First-principles data

formula; symmetry; theory; transverse sound velocity v_t of the polycrystalline aggregate [km/s]; Θ_D (elastic) [K]
Pd4S3O; I-42m; PET-OMAD-S (machine-learned potential); 1.729; 229.1